When wurtzite AlN with Ca on 8.33% of the cation sites and Si on 8.33% of the cation sites ((0001) film at -2% biaxial strain, one quasi-random Al40Ca4Si4N48 cell) is calculated with r2SCAN+rVV10 (remark: this method missed its lab check), the thickness-extensional coupling factor squared, k_t² is 3.8 %.

We ran r2SCAN meta-GGA on wurtzite Al₀.₇₅Sc₀.₂₅N doped with 8.33% Ga on the cation sites ((0001) film, +1% epitaxial strain, one Al₃₂Sc₁₂Ga₄N₄₈ SQS supercell) (remark: the same calculation in r2SCAN+rVV10 missed its lab check) and found that its thickness-extensional coupling factor squared, k_t² is 17.4 %.

We ran r2SCAN+rVV10 on AlN (wurtzite), Ca content 16.7% and Hf content 16.7% of cation sites ((0001) film, +2% epitaxial strain, one Al₃₂Ca₈Hf₈N₄₈ SQS supercell) (remark: this method missed its lab check) and found that its thickness-extensional coupling factor squared, k_t² is 18.6 %.

We ran r2SCAN+rVV10 on AlN (wurtzite), In content 4.17% and Y content 4.17% of cation sites (stress-free, Al₄₄In₂Y₂N₄₈ SQS supercell, one configuration) (remark: this method missed its lab check) and found that its thickness-extensional coupling factor squared, k_t² is 7.4 %.

We ran HSE06 hybrid DFT on GaN (wurtzite), Mg content 12.5% and Mo content 4.17% of cation sites (stress-free, Ga₄₀Mg₆Mo₂N₄₈ SQS supercell, one configuration) (remark: not checked against measurements) and found that its thickness-extensional coupling factor squared, k_t² is 2.2 %.

We ran r2SCAN+rVV10 on wurtzite AlN doped with 41.7% Sc on the cation sites ((0001) film, -2% epitaxial strain, one Al₂₈Sc₂₀N₄₈ SQS supercell) (remark: this method missed its lab check) and found that its thickness-extensional coupling factor squared, k_t² is 14.0 %.

When wurtzite AlN with In on 8.33% of the cation sites ((0001) film at -2% biaxial strain, one quasi-random Al44In4N48 cell) is calculated with r2SCAN+rVV10 (remark: this method missed its lab check), the thickness-extensional coupling factor squared, k_t² is 3.5 %.

We ran r2SCAN meta-GGA on wurtzite AlN doped with 8.33% Sc on the cation sites ((0001) film, +1% epitaxial strain, one Al₄₄Sc₄N₄₈ SQS supercell) (remark: the same calculation in r2SCAN+rVV10 missed its lab check) and found that its thickness-extensional coupling factor squared, k_t² is 11.8 %.

When wurtzite GaN doped with 33.3% Sc on the cation sites (stress-free, Ga₃₂Sc₁₆N₄₈ SQS supercell, one configuration) is calculated with HSE06 hybrid DFT (remark: not checked against measurements), the thickness-extensional coupling factor squared, k_t² is 9.3 %.

We ran r2SCAN+rVV10 on AlN (wurtzite), Be content 12.5% and Si content 12.5% of cation sites (stress-free, Al₃₆Be₆Si₆N₄₈ SQS supercell, one configuration) (remark: this method missed its lab check) and found that its thickness-extensional coupling factor squared, k_t² is 4.5 %.

We ran HSE06 hybrid DFT on Sc-doped wurtzite Zn₀.₆₇Mg₀.₃₃O with Sc on 4.17% of cation sites and charge-compensating vacancies on 2.08% of cation sites (stress-free, Zn₂₉Mg₁₆Sc₂O₄₈ SQS supercell, one configuration) (remark: not checked against measurements; functionals disagree widely) and found that its thickness-extensional coupling factor squared, k_t² is 34.3 %.

When the wurtzite polymorph of Zn₀.₆₇Mg₀.₃₃O missing 2.08% of its lattice oxygen with the resulting vacancies uncompensated (stress-free, Zn₃₂Mg₁₆O₄₇ SQS supercell, one configuration) is calculated with DFT (PBEsol) (remark: not checked against measurements), the thickness-extensional coupling factor squared, k_t² is 10.6 %.